r2SCAN gives CaLa2In3 (space group P4/mmm) a magnetic moment of 0.0 Bohr magnetons per atom.

AMSET without the carriers' screening of phonons (r2SCAN's bands fitted to HSE06's, with spin-orbit coupling) predicts that zinc-blende CdS (space group F-43m) has a POP share of the total electron scattering rate at 300 K (pure crystal) of 92 %, a ratio of the maximum n-type power factor along the best axis to the worst-axis power factor at the same carrier concentration (AMSET, 300 K) of 1.0, a maximum n-type power factor along the best axis at 300 K (AMSET) of 2.1 μW/(cm K²), an n-type electrical conductivity from AMSET at a carrier density of 10¹⁹ cm⁻³ and T = 300 K of 201 S/cm and an AMSET carrier mobility at an n-type doping level of 10¹⁹ cm⁻³ and T = 300 K of 126 cm² V⁻¹ s⁻¹.

HSE06 predicts that MgBeSi2Sb4 (space group I-4) has a calculated Eg^dir of 1.40 eV, a theoretical density of 4.40 g/cc and an energy relative to competing phases of 103 meV/atom.

r2SCAN+rVV10 predicts that monoclinic NaPH₂ (space group No. 15) has a modulus of rigidity of 8 GPa and an elastic modulus of 22 GPa.

r2SCAN predicts that orthorhombic Cu₃BaO₄ (space group No. 65) has a bulk modulus K of 88 GPa.

PBEsol gives monoclinic In₂RbAs₂ (space group No. 12) an electron-phonon resistivity at 300 K along the direction of highest conductivity of 21.84 μΩ cm, a ρ_max/ρ_min over crystal directions of 57.99, a phonon-limited electrical resistivity at 77 K from the Ziman formula of 10.39 μΩ cm, a phonon-limited TCR at 300 K of 0.341 % per K, a Drude transport lifetime τtr at T = 300 K of 8.0 fs and a PBEsol plasma energy of 3.61 eV.

HSE06 gives Li3Zn3ScTi5O16 (space group P21) an E_f of -2.8 eV/atom.

r2SCAN predicts that monoclinic Sn₃NiDy₃ (space group No. 12) has an E_f of -0.8 eV/atom.

HSE06 without spin-orbit coupling, at 300 K gives Na6Ge2S7 (space group C2/c) (carriers: holes) a non-SOC HSE06 hole DOS mass of 8.52 m0.

r2SCAN gives orthorhombic IrMo₅V₆ (space group No. 71) a magnetic moment of 0.0 Bohr magnetons per atom.

r2SCAN predicts that cubic TlTi₃N (space group No. 221) has an E_f of -0.9 eV/atom.

r2SCAN predicts that orthorhombic Ca₂BN (space group No. 62) has a theoretical density of 2.44 g/cc, an energy relative to competing phases of 181 meV/atom, an E_coh per atom of 4.44 eV/atom and a density of states at the Fermi level of 0.35 per eV per atom.

HSE06 gives tetragonal SnHgCuAgTe₄ (space group No. 82) a calculated Eg^dir of 0.29 eV.

vdW-DF-cx predicts that rhombohedral Bi₃Te₄ (space group No. 166) has an E_f of -0.2 eV/atom.

Boltzmann equation in r2SCAN gives orthorhombic Mg₂GeO₄ (space group No. 74) an off-diagonal fraction κOD/κL at 300 K (BTE, r2SCAN) of 3.82 %, a max-to-min anisotropy ratio of the phonon thermal conductivity at 300 K from r²SCAN BTE calculations of 1.21, a smallest principal value of the lattice thermal conductivity tensor at 300 K from the Boltzmann transport equation with r²SCAN of 19.07 W/mK, an average relative linewidth ⟨Γ/ω⟩ at 300 K from the r2SCAN phonon Boltzmann equation of 1.01 % and an average lattice thermal conductivity at 300 K (r2SCAN) of 20.5 W/mK.

r2SCAN+rVV10 predicts that La3AgO (space group Cmcm) has a magnetic moment of 0.0 Bohr magnetons per atom.